GaAu8Ag2 (C2/m, no. 12) by r2SCAN meta-GGA => formation enthalpy -0.05 eV atom⁻¹
ordered Hf0.75Ti0.25Cr2 (P3m1, no. 156) by r2SCAN meta-GGA => formation enthalpy 0.11 eV atom⁻¹
MgTl2KF5 (Immm, no. 71) by r2SCAN meta-GGA => formation enthalpy -2.77 eV atom⁻¹
PtRh4Ca2Sb3 (P-4m2, no. 115) by r2SCAN meta-GGA => formation enthalpy -0.69 eV atom⁻¹
LaCa2LiSe4 (P2/m, no. 10) by r2SCAN+rVV10 => formation enthalpy -2.13 eV atom⁻¹
Cu3Pt4Fe (P4/mmm, no. 123) by r2SCAN meta-GGA => formation enthalpy -0.26 eV atom⁻¹
CeRhIrGe2 (P4/nmm) by r2SCAN meta-GGA => formation enthalpy -0.90 eV atom⁻¹
Cs2Ce2ZrSe6 (C2/m) by r2SCAN+rVV10 => formation enthalpy -1.89 eV atom⁻¹